First-principles data

hybrid DFT (HSE06) predicts that platinum replacing silver in Mo6CoAg [Pm-3] (on 1 of 4 sublattice sites) (remark: doubtful) has a net μ_spin per cell of 12.19 μ_B.